Mg2SnSiN4 (space group I-4), In_{Si}, doped at 1 in 4, biaxially strained by +3% in the (001) plane by PET-OMat-S (machine-learned potential) => ΔE_sub 4.83 eV
SnGeSSe3 (space group P3m1), Bi substituting for Sn, under -1.6% of biaxial strain in the (0001) plane, 1 in 4 by SevenNet-l3i5+D3(BJ) (machine-learned potential) => ΔE_sub 0.89 eV
TiTaAl2 (space group P2/m), Cd_{Al} (next to 6 Al, 2 Ta and 4 Ti), sublattice concentration 1/18 by DFT (PBE) => ΔE_sub 0.91 eV
Ba2LaNbO6 (space group C2/m), Cl_{O} (3-fold site), sublattice concentration 1/18 by SevenNet-l3i5 (machine-learned potential) => ΔE_sub 2.30 eV
In2GaAlAs4 (space group R3m), Si_{Ga}, sublattice concentration 1/4 by DFT (PBEsol) (remark: doubtful: it includes the strain energy of another functional's geometry) => ΔE_sub 1.15 eV
half-Heusler MnCoTe, Fe_{Co}, sublattice concentration 1/8 by DFT (PBEsol) => ΔE_sub 0.32 eV
ZnGaAlO4 (space group Imma), In_{Zn}, sublattice concentration 1/4 by DFT (LDA) (remark: doubtful: it includes the strain energy of another functional's geometry) => ΔE_sub 2.19 eV
Cd3Se2Te (space group P21), S_{Se} (site 1 of 2), sublattice concentration 1/8 by DFT (LDA) (remark: doubtful: it includes the strain energy of another functional's geometry) => ΔE_sub -0.32 eV
Al4TeSe2S (space group P3m1), As_{Se} (site 2 of 2), sublattice concentration 1/8 by PBEsol+D3 (remark: doubtful: it includes the strain energy of another functional's geometry) => ΔE_sub 1.76 eV
TaMoS4 (space group P-6m2), Nb_{Mo}, sublattice concentration 1/4 by PBE+D3(BJ) => ΔE_sub -0.60 eV
Nb6BiSb (space group Pm-3), In_{Sb}, sublattice concentration 1/4 by PET-MAD-S 1.6 (machine-learned potential) => ΔE_sub 1.11 eV
D0c Pt3Al, Sn_{Al}, sublattice concentration 1/8 by DFT (PBE) => ΔE_sub 1.48 eV
Ge3Si5 (space group P3m1), B_{Si} (site 3 of 5), sublattice concentration 1/20 by r²SCAN+rVV10 (remark: doubtful: it includes the strain energy of another functional's geometry) => ΔE_sub 0.87 eV
In2BAs3 (space group P3m1), Sn_{B}, (0001) biaxial strain ε∥ = +3% (ordered-cell indexing), 1 of 4 sublattice sites by SevenNet-0 (machine-learned potential) (remark: doubtful: the cells may differ in a second way, such as a distortion that only some of them made, so their differences needn't come from the stated change) => ΔE_sub -2.97 eV
1T-titanium disulfide (space group P-3m1), Bi_{Ti}, doped at 1 in 9, biaxially strained by +1% in the (0001) plane by DFT (LDA) (remark: doubtful: it includes the strain energy of another functional's geometry) => ΔE_sub 4.42 eV
HfZrN2 (space group P-3m1), Bi_{Zr}, sublattice concentration 1/8 by DFT (LDA) => ΔE_sub 7.13 eV
MgZn5O6 (space group Cm), Li_{Zn} (site 1 of 5), sublattice concentration 1/15 by MACE-MPA-0 (machine-learned potential) => ΔE_sub -0.51 eV
ZrTi3N4 (space group Pm-3m), Pb_{Zr}, sublattice concentration 1/4 by BLYP (remark: doubtful: it includes the strain energy of another functional's geometry) => ΔE_sub 9.22 eV
BN (space group P-6m2), S substituting for N (site 2 of 2), 1 in 18 by rev-vdW-DF2 => ΔE_sub 5.34 eV
δ′-dititanium nitride (space group I41/amd), C_{N}, sublattice concentration 1/10 by DFT (PBE) => ΔE_sub 1.90 eV
Mo2S3Se (space group R3m), Fe_{Mo} (next to 6 S), sublattice concentration 1/8 by PBE+D3(BJ) => ΔE_sub 2.83 eV
In4Se3S (space group P3m1), I_{Se} (site 1 of 3), sublattice concentration 1/12 by DFT (LDA) (remark: doubtful: it includes the strain energy of another functional's geometry) => ΔE_sub 0.70 eV
In3Al2As5 (space group Cm), P_{As} (site 2 of 5), sublattice concentration 1/15 by PBE+D4 => ΔE_sub -0.14 eV
GeSiC2 (space group P-4m2), In_{Ge}, sublattice concentration 1/8 by DFT (LDA) (remark: doubtful: it includes the strain energy of another functional's geometry) => ΔE_sub 2.68 eV